Calculated properties

At the PBEsol level, PrRuSi (P4/nmm) shows a formation energy of -0.77 eV/atom. According to r2SCAN, Mo5Os4Ir15 (C2/m) has a bulk modulus of 373 GPa. According to r2SCAN, the (111) face of HfZrC (F-43m) has a surface energy of 2.35 J/m2. According to r2SCAN, a neutral Pd monovacancy (V_Pd) in Pd₅Pb₃ (C2/c) has a change of the net moment by a vacancy of 0.00 μB.